With RPBE//rev-vdW-DF2, we obtain for SiOC(CF3)(CHC(CF3)(O)) adsorbed on the Rh(100) surface (remark: the same calculation in rev-vdW-DF2 missed its lab check) a formation energy (against H2O(g), CH4(g), SiH4(g), HF(g) and H2(g)) of 9.54 eV.
Calculations on Al(CH2CHCH2)(CH3) adsorbed on Al-terminated Ni2Al3(10-11) with RPBE//rev-vdW-DF2 (remark: the same calculation in rev-vdW-DF2 missed its lab check) yield a formation energy (against Al(s), CH4(g) and H2(g)) of 3.40 eV.
With DFT-HSE06, we obtain for interstitial O near the interface of HfO2/SiO2 on Si(110) (1.1 Å into the amorphous HfO2 from interface 3, the second interface of SiO2 with HfO2, bonded to 3 Hf + 1 O at charge 0, bonded to 2 Hf at charge -2, Fermi level at the VBM of Si, against O2 molecules) (remark: one site in one model; not checked against measurements) a formation energy (charge 0) of 1.19 eV and a formation energy (charge -1) of 0.70 eV.
With DFT-r2SCAN, we obtain for interstitial H near the interface of monoclinic ZrO2(001) on amorphous SiO2 (0.4 Å into the amorphous SiO2 from interface 1, bonded to 1 O at charge +1, bonded to 2 Zr at charge -1, Fermi level at the VBM of monoclinic ZrO2, against H2 molecules) (remark: one site in one model; not checked against measurements) a formation energy (charge +1) of -2.96 eV.
With HISS, we obtain for O-vacancy defect near the interface of an amorphous Y2O3 film on amorphous SiO2 (5.6 Å deep in a-SiO2 from interface 1, bonded to 2 Si, for E_F at the valence band edge of a-Y2O3 and O2 molecules as the reservoir) (remark: one site in one model; includes a wider rearrangement of the stack; an unsure charge correction; not checked against measurements) a formation energy (charge +2) of 1.30 eV.
Calculations on a Ge vacancy near the interface of pseudomorphic Si on Si0.75Ge0.25(001) (7.5 Å from interface 1 into the Si0.75Ge0.25, site bonded to 2 Ge plus 2 Si, E_F at Si0.75Ge0.25 valence-band top, chemical potential from Ge) with DFT-HSE06 (remark: one site in one model; a nearby site is lower; a lower state of another sort isn't counted; not checked against measurements) yield a formation energy (charge -2) of 4.86 eV.
Calculations on V_As near the Al0.25Ga0.75As/GaAs(001) interface, with the Al0.25Ga0.75As pseudomorphic (7.8 Å into the Al0.25Ga0.75As from interface 2, at a site bonded to 1 Al + 3 Ga, Fermi level at the VBM of GaAs, against grey As) with DFT-HSE06 (remark: one site in one model; not checked against measurements) yield a formation energy (charge +3) of 3.46 eV, a formation energy (charge +2) of 3.48 eV, a formation energy (charge +1) of 3.17 eV, a formation energy (charge 0) of 3.84 eV and a formation energy (charge -1) of 4.46 eV.
With r²SCAN+rVV10//rev-vdW-DF2, we obtain for SiF3 adsorbed on Ru/Si-terminated CsCl-type RuSi(110) precovered with 14.4 Si per nm² (0.97 nm² cell) (remark: the same calculation in rev-vdW-DF2 missed its lab check on clean surfaces) a formation energy (against HF(g), SiH4(g) and H2(g)) of -4.39 eV and a change in adsorption energy from the clean surface (positive if weaker) of 0.80 eV.
With DFT-HSE06, we obtain for a Ge vacancy near the interface of HfO2 on Ge(001) (7.5 Å into the Ge from interface 1, the upper (001) face of Ge against HfO2, at a site bonded to 4 Ge, Fermi level at the VBM of Ge, against Ge) (remark: one site in one model; includes a wider rearrangement of the stack; not checked against measurements) a formation energy (charge +1) of 3.34 eV.
With RPBE//rev-vdW-DF2, we obtain for RhF2 adsorbed on Al/Rh-terminated RhAl(110) precovered with 5.9 Al(CH3) per nm² (1.01 nm² cell) (remark: the same calculation in rev-vdW-DF2 missed its lab check on clean surfaces; the layer rearranges into a higher form than its reference, and a lower one may exist) a formation energy (against Rh(s), HF(g) and H2(g)) of 1.01 eV and a change in adsorption energy from the clean surface (positive if weaker) of 0.95 eV.
Calculations on SiH2Cl adsorbate on RhSi(011) in the MnP structure type (axis setting b < a < c), Si-terminated and precovered with 12.6 Si atoms per nm² (supercell area of 1.58 nm²) with r²SCAN+rVV10//rev-vdW-DF2 (remark: the same calculation in rev-vdW-DF2 missed its lab check on clean surfaces; the search may have missed a lower arrangement of the layer) yield a formation energy (against SiH4(g), HCl(g) and H2(g)) of -1.62 eV.
Calculations on O interstitial near the o-Hf0.5Zr0.5O2(100)/a-SiO2 interface (1.2 Å into the amorphous SiO2 from interface 1, bonded to 1 O + 1 Si at charge +2, bonded to 1 Hf + 1 Si at charge -2, Fermi level at the VBM of orthorhombic Hf0.5Zr0.5O2, against O2 molecules) with HISS (remark: one site in one model; includes a wider rearrangement of the stack; the defect moves or rebonds away from this site; not checked against measurements) yield a formation energy (charge +2) of -2.57 eV.
Calculations on CH2OH* on PF3-precovered Ir(111), 2.9 PF3 nm⁻² (supercell area of 1.03 nm²) with r²SCAN+rVV10//rev-vdW-DF2 (remark: the same calculation in rev-vdW-DF2 missed its lab check on clean surfaces) yield a formation energy (against CH4(g), H2O(g) and H2(g)) of 0.67 eV and a change in adsorption energy from the clean surface (positive if weaker) of -0.01 eV.
Calculations on H adatom on Al-terminated RuAl(100) at an H precoverage of 16.7 nm⁻² (supercell area of 1.07 nm²) with r²SCAN+rVV10//rev-vdW-DF2 (remark: the same calculation in rev-vdW-DF2 missed its lab check on clean surfaces; the layer rearranges into a higher form than its reference, and a lower one may exist) yield a formation energy (against H2(g)) of -0.46 eV and a change in adsorption energy from the clean surface (positive if weaker) of -0.36 eV.
With HISS, we obtain for one added water molecule (whole or as two hydroxyls) in amorphous Ga2O3 (at a site beside a void where it rests at charge 0 as two hydroxyls, with O bonded to Ga at 1.82 Å, Ga at 2.08 Å, and O bonded to Ga at 1.88 Å, Ga at 1.98 Å, Fermi level at the conduction band minimum, against water vapour) (remark: a learned potential made the glass; not checked against measurements, and a related check on crystals missed; without dispersion; one site in one model) a formation energy (charge 0) of -1.56 eV.
Calculations on La on Si's site near the interface of SiO2 on Si(001) (model 3) (2.0 Å into the amorphous SiO2 from interface 2, at a site bonded to 4 O, Fermi level at the VBM of Si, against double hcp La and Si) with DFT-r2SCAN (remark: one site in one model; not checked against measurements) yield a formation energy (charge -1) of 0.31 eV.